## Na5SiP3 (P21/c)
GW (G₀W₀@r2SCAN) results
calculated energy gap: 2.53 eV

## Cu(BF4)F2 (#14)
r2SCAN+rVV10 results
calculated energy gap: 1.17 eV

## Na4Li2(O2)(SO4)2 (#139)
HSE06 results
calculated energy gap: 5.25 eV

## AgNpO4 (#57)
HSE06 results
calculated energy gap: 2.09 eV

## K3PdH3 (#136)
r²SCAN results
calculated energy gap: 2.06 eV

## HfTi2Hg4 (#139)
r²SCAN results
calculated energy gap: 0.00 eV

## GdCu8Cd3InGe3Te4Se12 (#6)
r2SCAN+rVV10 results
calculated energy gap: 0.34 eV

## La2BeGeO6 (#225)
HSE06 results
calculated energy gap: 5.00 eV

## RbBaZrNbO6 (#216)
LDA results
calculated energy gap: 2.31 eV

## YHf4Ta4N10 (#10)
r²SCAN results
calculated energy gap: 0.00 eV

## YAcSe3 (#63)
HSE06 results
calculated energy gap: 1.38 eV

## NaBi7Cu7TcO8Se8 (#6)
HSE06 results
calculated energy gap: 0.00 eV